{"compound": "zinc-blende BN", "system": "iron dopant on a boron site (Fe_{B}), charge -1, spin 2, about D2d symmetry, nucleus: B with 4 N at 1.50 to 1.59 Å, 2.6 Å from the atom with the most spin, mean of 8 alike", "method": "DFT-HSE06", "nuclear quadrupole coupling constant of ¹¹B [MHz]": -0.62, "η": 0.52, "Voronoi spin population of the atom [electrons]": 0.011, "site-projected net spin of s character (PAW sphere) [electrons]": 0.001}
{"compound": "MgO", "space_group": "Fm-3m, No. 225", "system": "boron–vacancy defect pair (B_{Mg}–V_{O}), charge +2, spin 1/2, about Cs symmetry, nucleus: B with 3 O at 1.40 Å and 3 Mg at 2.44 to 2.45 Å, part of the defect, 4.87 Å from the atom with the most spin", "method": "r²SCAN on HSE06 geometries", "nuclear quadrupole coupling constant of ¹¹B [MHz]": 3.46, "Voronoi spin population of the atom [electrons]": 0.019}
{"compound": "wurtzite AlN", "system": "boron–boron defect pair (B_{Al}–B_{Al}), charge +1, spin 1/2, about C1 symmetry, nucleus: B with 3 N at 1.52 Å, part of the defect, 2.84 Å from the atom with the most spin", "method": "DFT-HSE06", "nuclear quadrupole coupling constant of ¹¹B [MHz]": 3.75, "η": 0.01, "Voronoi spin population of the atom [electrons]": 0.004, "spin-up minus spin-down p occupation in the atom's PAW sphere [electrons]": -0.003}